Simulation summary

Formula; System; Functional; Remark; Dissociation energy (T = 0 K) [eV]
gas-phase reaction AlCl(NH2)2⁻ → Al(NH2)2⁻ + Cl; -; ωB97M-V//ωB97X-D3(BJ); "not checked against measurements; the ion is at best metastable"; 4.11
gas-phase reaction BFCl⁻ → BCl⁻ + F; -; ωB97M-V//ωB97X-D3(BJ); not checked against measurements; 6.89
anion dissociation (WFCl2⁻ → WFCl + Cl⁻, gas phase); -; ωB97M-V//ωB97X-D3(BJ); "not checked against measurements; includes a large, rough spin-orbit shift; a ground state's spin is unsure"; 1.97
the gas-phase dissociation RuBr2(CO)4⁺ → RuBr(CO)4 + Br⁺; -; ωB97M-V//ωB97X-D3(BJ); not checked against measurements; 5.75
gas-phase dissociation Rh(MeCp)(C2H4)2⁺ → Rh(MeCp)(C2H4) + C2H4⁺; -; ωB97M-V//ωB97X-D3(BJ); not checked against measurements; 5.14
the gas-phase dissociation InMe(Me-amd)⁻ → In(Me-amd) + CH3⁻; Me-amd: N,N'-dimethylacetamidinato; ωB97M-V//ωB97X-D3(BJ); not checked against measurements; 2.10
the gas-phase dissociation SiF3(NiPr2)⁺ → SiF3⁺ + NiPr2; -; ωB97M-V//ωB97X-D3(BJ); not checked against measurements; 5.10
the gas-phase dissociation PPhCl2⁻ → PCl2⁻ + Ph; -; ωB97M-V//ωB97X-D3(BJ); not checked against measurements; 2.86
reaction BF2(OH2)⁺(g) → BF(OH2)⁺(g) + F(g); -; ωB97M-V//ωB97X-D3(BJ); not checked against measurements; 7.36
the gas-phase dissociation IrCp(cod)⁻ → IrCp⁻ + cod; cod: 1,5-cyclooctadiene; ωB97M-V//ωB97X-D3(BJ); "not checked against measurements; the ion is at best metastable"; 3.31
FeCl2 + Cl⁺ dissociation channel of isolated FeCl3⁺; -; ωB97M-V//ωB97X-D3(BJ); "not checked against measurements; a ground state's spin is unsure; spin-contaminated"; 3.95
gas-phase dissociation SnMe(OMe)2⁻ → SnMe(OMe) + OCH3⁻; -; ωB97M-V//ωB97X-D3(BJ); not checked against measurements; 2.75